Calculated properties

- SrAcO2I (I4mm): HSE06 hybrid DFT B0 33 GPa
- TaMo6 (R-3): EAM (force field) frequency of the lowest Γ-point optical mode (negative values denote imaginary frequencies) 104.2 cm⁻¹